Simulation summary

We ran a mean-field microkinetic model on RPBE//rev-vdW-DF2 (worse than guessing on published processes) on thermal ALD of Cu on Cu(111) from Cu(P(CH3)3)(acac), then SiH4 (doses: 10 Pa for 2 s then 100 Pa for 10 s, with 5 s purges, acac: acetylacetonate) (remark: this model missed its lab check; the model has no sink for the precursor's carbon, so any that stays limits growth; no growth of Cu, with solid Si favoured; that may be false, as this functional puts deposition too far uphill) and found that its net Cu atom uptake per ALD cycle at 200 °C is 0.00 atoms/nm², its net Cu atom uptake per ALD cycle at 300 °C is 0.00 atoms/nm² and its net Cu atom uptake per ALD cycle at 400 °C is 0.00 atoms/nm².